Calculated properties

[DFT-PBE] tetragonal BeSO₄: lattice constant a = 4.600 Å, c-axis lattice parameter = 6.981 Å [measured: a = 4.493, c = 6.894 Å (tetragonal)]
[DFT (LDA)] HfZrVSe6 in P3m1, sheet, 2 layers (remark: doubtful): vacuum work function = 5.76 eV
[DFT-PBE] monoclinic SnSi₂ (tin silicide) in Cm, #8, P_Si (site 6 of 8), 4.17% P: average DOS within approximately ±0.4 eV of the Fermi level = 0.152 states/eV per atom
[PBE+D3(BJ)] monoclinic Sb₂SeTe₂ in C2/m, #12, Cl_Te (6-fold site), 1 in 12: substitution energy E_sub = -0.43 eV
[DFT-PBEsol] perovskite CaMnO₃ in Pnma, #62 (remark: not the ground state): magnetic moment per atom = 0.60 μB/atom
[Stillinger-Weber (force field)] monoclinic ordered Hg₀.₆Zn₀.₂Cd₀.₂Se₀.₂Te₀.₈ in Cm, #8: Voigt–Reuss–Hill shear modulus = 17.49 GPa, Young's modulus E in the Hill approximation = 46.58 GPa, maximum zone-centre phonon frequency ω_max of the modelled cell = 259.5 cm^-1, energy relative to the composition-weighted average of Hg₃Zn₂SeTe₄ and Hg₃Cd₂SeTe₄ in their Cm forms = -6.595 meV/atom, νH = 0.332, isotropic aggregate VP = 3.096 km/s
[DFT (r2SCAN)] hexagonal TaWS₂Se₂ in P6̄m2, #187, In_Ta, 1 in 4 (remark: doubtful: it includes the strain energy of another functional's geometry): substitution energy E_sub = 3.74 eV
[optB88-vdW] cubic La-Mg compound La₃Mg(111) surface in Pm3̄m, #221, 8.7 Å film (remark: doubtful: it includes the strain energy of another functional's geometry): surface energy σ = 0.96 J m⁻²